| Formula | Space group | Functional | Remark | E$_{mix}$ (ref. Co$_2$Ni$_2$Cu$_3$ and Co$_2$Ni$_2$Ru$_3$, both R3m) [meV per atom] |
|---|---|---|---|---|
| Co$_2$Ni$_2$CuRu$_2$ | Pm, monoclinic | hybrid DFT (HSE06) | doubtful: it includes the strain energy of another functional's geometry | 32.09 |